First-principles data

Cr2OSI2 (space group Pmm2), pressurized to 3 GPa by B3LYP → theoretical band gap 1.88 eV
SiPH6F, sheet by PBE+D3 (remark: doubtful) → electron affinity 1.88 eV
SrCaPt3O8 (space group R3m) by revPBE → theoretical band gap 0.81 eV
Fe4Co (space group Fmmm), -1% uniaxial strain along [010] by PBE → lattice constant a 2.852 Å, lattice constant b 3.979 Å, lattice constant c 20.14 Å, density 8.202 g/cm³, mean distance to the nearest neighbour 2.448 Å, shortest distance from Co to its first shell of neighbours 2.448 Å